Compound & Case & Method & Remark & log K for binding at 25 °C \\
\hline
complexation equilibrium [Co(H$_2$O)$_6$]²⁺ + C$_7$H$_5$N$_2$⁻ ⇌ [Co(C$_7$H$_6$N$_2$)(OH)(H$_2$O)$_3$]⁺ + 2 H$_2$O in water & ligand, in any protonation state: benzimidazole & r2SCAN-D4/SMD//B3LYP-D4 with no outer waters & the same calculation in ωB97M-V/SMD missed its lab check; the method's mean absolute error on like measurements is 10.1 log units & 10.7 \\
aqueous reaction [Ag(C$_3$H$_2$O$_4$)(H$_2$O)$_2$]⁻ + C$_3$H$_2$O$_4$²⁻ → [Ag(C$_3$H$_2$O$_4$)$_2$]³⁻ + 2 H$_2$O & ligand, in any protonation state: malonate & r2SCAN-D4/SMD//B3LYP-D4 with no outer waters & the same calculation in ωB97M-V/SMD missed its lab check; the method's mean absolute error on like measurements is 10.1 log units & 4.3 \\
the aqueous equilibrium [La(SO4)(H2O)8]⁺ + SO4²⁻ ⇌ [La(SO4)2(H2O)7]⁻ + H2O & ligand, in any protonation state: sulfate & r2SCAN-D4/SMD//B3LYP-D4 with 12 explicit outer waters & the same calculation in ωB97M-V/SMD missed its lab check; the method's mean absolute error on like measurements is 2.9 log units & 2.5 \\
complexation equilibrium [La(C$_2$H$_3$O$_2$)(H$_2$O)$_8$]²⁺ + C$_2$H$_3$O$_2$⁻ ⇌ [La(C$_2$H$_3$O$_2$)$_2$(H$_2$O)$_5$]⁺ + 3 H$_2$O in water & ligand, in any protonation state: acetate & PBE0-D3(BJ)/SMD//B3LYP-D4 with 12 explicit outer waters & the same calculation in ωB97M-V/SMD missed its lab check; the method's mean absolute error on like measurements is 3.3 log units & 3.4 \\